DFT results

With r²SCAN, we obtain for hexagonal iron gallium boride (Fe6Ga2B) (P-62m) a volume of 11.6 Å³/atom.
Calculations on orthorhombic Zr-Fe-Rh compound Zr8FeRh3 (C222) with r²SCAN yield a volume of 19.7 Å³/atom.